When RuAl7Y24O48 (P1, no. 1) is calculated with r2SCAN, the density is 5.05 g/cm³ and the cohesive energy is 6.98 eV/atom.
We ran r2SCAN+rVV10 on TaRhO4 (I41md, no. 109) and found that its density is 8.63 g/cm³, its energy above competing phases is 12 meV/atom and its cohesive energy is 6.45 eV/atom.
When PbCuPdSe3 (P212121) is calculated with r2SCAN, the density is 7.34 g/cm³, the energy above competing phases is 52 meV/atom, the cohesive energy is 3.44 eV/atom and the states at Fermi level is 0.82 per eV per atom.
When IrFe4 (I4/m, no. 87) is calculated with r2SCAN, the density is 11.08 g/cm³, the energy above competing phases is 5 meV/atom and the states at Fermi level is 0.44 per eV per atom.